amorphous InGaZnO4, Ga atom (neighbours O at 1.82, 1.84, 1.85 and 1.92 Å; nearest metal In at 3.03 Å; 2.58 Å from the defect) at interstitial H (charge 0; as H on metal; nearest metals Zn at 1.8 Å, Ga at 2.5 Å, Ga at 2.6 Å, Ga at 2.8 Å and Zn at 2.9 Å)
functional: HSE06 on r2SCAN geometries
remark: a learned potential made the glass; the structure isn't a minimum in HSE06; this form is never the stable one in HSE06
integrated s spin density within the atom's PAW sphere: -0.002 electrons
p-orbital spin population in the atom's PAW sphere: -0.004 electrons
d-orbital spin population in the atom's PAW sphere: 0.000 electrons

the reaction CH2C(O)CHCC(CC)CC* → CH2C(O)CHCC(C)CC* + C* on Ru(10-11)
functional: harmonic transition-state theory on optB88-vdW//rev-vdW-DF2
remark: the same calculation in rev-vdW-DF2 missed its lab check on barriers
log10 of the forward rate coefficient in s⁻¹ at 200 °C: 2.4
log10 of the forward rate coefficient in s⁻¹ at 300 °C: 4.3
log10 of the forward rate coefficient in s⁻¹ at 400 °C: 5.6
common logarithm of the rate constant of the back reaction in s⁻¹ per site, at 300 °C and unit coverages: -1.9

4H-SiC (P63mc), Al on Si's site next to interstitial C, 4H polytype, charge 0, spin 1/2, on the quasi-cubic site of Si, about Cs symmetry, nucleus: C with 4 Si at 1.88 to 1.91 Å, 2.72 Å from the atom with the most spin, mean of 2 alike
functional: HSE06
isotropic ¹³C hyperfine coupling constant: 44.0 MHz
¹³C anisotropic hyperfine parameter b (A∥ = a + 2b): 4.02 MHz
atomic spin population (Voronoi partitioning): 0.042 electrons
PAW-sphere s spin population of the atom: 0.006 electrons
p-orbital spin population in the atom's PAW sphere: 0.021 electrons

amorphous multicomponent oxide with In, Ga and Zn cations in a mole ratio of 2:1:1, In atom (bonded to 6 O; 2.66 Å from the defect) at interstitial H (charge +1; as a hydroxyl; nearest metals Ga at 2.5 Å, In at 2.7 Å, In at 3.0 Å, In at 3.3 Å and Zn at 3.5 Å)
functional: r²SCAN
remark: such values missed their lab check, which had only other elements; a learned potential made the glass
¹¹⁵In quadrupolar coupling constant C_Q: 202 MHz
EFG asymmetry parameter η: 0.68